Task: estimate the HSE06 result for calcium-doped wurtzite ZnO (33.3% of cation sites) (zero stress, one Zn<sub>32</sub>Ca<sub>16</sub>O<sub>48</sub> special quasirandom structure (SQS)) (remark: not checked against measurements).
Answer: k<sub>t</sub>^2 21.6 %

Task: estimate the PBEsol result for oxygen-doped wurtzite Al<sub>0.75</sub>Sc<sub>0.25</sub>N (6.25% of the anion sites) with 2.08% compensating cation vacancies ((0001) thin film under +3% biaxial strain, one quasirandom Al<sub>35</sub>Sc<sub>12</sub>N<sub>45</sub>O<sub>3</sub> supercell) (remark: the same calculation in r2SCAN+rVV10 missed its lab check).
Answer: k<sub>t</sub>^2 34.3 %

Task: estimate the LDA result for wurtzite GaN with Sc on 33.3% of the cation sites ((0001) film at -2% biaxial strain, one quasi-random Ga32Sc16N48 cell) (remark: not checked against measurements).
Answer: k<sub>t</sub>^2 4.0 %

Task: estimate the LDA result for wurtzite GaN with Sc on 50% of the cation sites, with the dopants filling adjacent basal planes in turn (stress-free, Ga24Sc24N48 cell) (remark: not checked against measurements).
Answer: k<sub>t</sub>^2 5.7 %

Task: estimate the r²SCAN+rVV10 result for wurtzite Al<sub>0.67</sub>Sc<sub>0.33</sub>N with Hf on 4.17% of the cation sites and C on 4.17% of the anion sites (zero stress, one Al<sub>30</sub>Sc<sub>16</sub>Hf<sub>2</sub>C<sub>2</sub>N<sub>46</sub> special quasirandom structure (SQS)) (remark: this method missed its lab check).
Answer: k<sub>t</sub>^2 24.3 %

Task: estimate the LDA result for yttrium-doped wurtzite AlN (16.7% of cation sites) ((0001) thin film under -1% biaxial strain, one quasirandom Al<sub>40</sub>Y<sub>8</sub>N<sub>48</sub> supercell) (remark: the same calculation in r2SCAN+rVV10 missed its lab check).
Answer: k<sub>t</sub>^2 9.2 %

Q: What does r²SCAN+rVV10 give for beryllium- and titanium-codoped wurtzite AlN, with 16.7% and 16.7% of cation sites occupied, respectively (zero stress, one Al<sub>32</sub>Be<sub>8</sub>Ti<sub>8</sub>N<sub>48</sub> special quasirandom structure (SQS)) (remark: this method missed its lab check)?
A: The k<sub>t</sub>^2 is 13.9 %.

Task: estimate the PBEsol result for wurtzite AlN with Ca on 25% of the cation sites and Ge on 25% of the cation sites (stress-free, one quasi-random Al24Ca12Ge12N48 cell) (remark: the same calculation in r2SCAN+rVV10 missed its lab check).
Answer: k<sub>t</sub>^2 7.4 %

Task: estimate the LDA result for lithium- and scandium-codoped wurtzite ZnO, with 16.7% and 16.7% of cation sites occupied, respectively (zero stress, one Zn<sub>32</sub>Li<sub>8</sub>Sc<sub>8</sub>O<sub>48</sub> special quasirandom structure (SQS)) (remark: not checked against measurements).
Answer: k<sub>t</sub>^2 23.5 %

Task: estimate the PBEsol result for zinc- and titanium-codoped wurtzite GaN, with 8.33% and 8.33% of cation sites occupied, respectively ((0001) thin film under -2% biaxial strain, one quasirandom Ga<sub>40</sub>Zn<sub>4</sub>Ti<sub>4</sub>N<sub>48</sub> supercell) (remark: not checked against measurements).
Answer: k<sub>t</sub>^2 0.7 %

Q: What does HSE06 give for strontium- and titanium-codoped wurtzite AlN, with 4.17% and 4.17% of cation sites occupied, respectively (zero stress, one Al<sub>44</sub>Sr<sub>2</sub>Ti<sub>2</sub>N<sub>48</sub> special quasirandom structure (SQS)) (remark: the same calculation in r2SCAN+rVV10 missed its lab check)?
A: The k<sub>t</sub>^2 is 7.9 %.

Task: estimate the PBEsol result for beryllium- and tin-codoped wurtzite AlN, with 12.5% and 12.5% of cation sites occupied, respectively (zero stress, one Al<sub>36</sub>Be<sub>6</sub>Sn<sub>6</sub>N<sub>48</sub> special quasirandom structure (SQS)) (remark: the same calculation in r2SCAN+rVV10 missed its lab check).
Answer: k<sub>t</sub>^2 7.4 %

Q: What does LDA give for wurtzite GaN with Zn on 8.33% of the cation sites and Ge on 8.33% of the cation sites (stress-free, one quasi-random Ga40Zn4Ge4N48 cell) (remark: not checked against measurements)?
A: The k<sub>t</sub>^2 is 1.6 %.

Q: What does HSE06 give for lithium- and phosphorus-codoped wurtzite GaN, with 8.33% and 8.33% of cation sites occupied, respectively (zero stress, one Ga<sub>40</sub>Li<sub>4</sub>P<sub>4</sub>N<sub>48</sub> special quasirandom structure (SQS)) (remark: not checked against measurements; functionals disagree widely)?
A: The k<sub>t</sub>^2 is 0.3 %.

Q: What does PBEsol give for strontium- and silicon-codoped wurtzite GaN, with 4.17% and 4.17% of cation sites occupied, respectively (zero stress, one Ga<sub>44</sub>Sr<sub>2</sub>Si<sub>2</sub>N<sub>48</sub> special quasirandom structure (SQS)) (remark: not checked against measurements)?
A: The k<sub>t</sub>^2 is 1.5 %.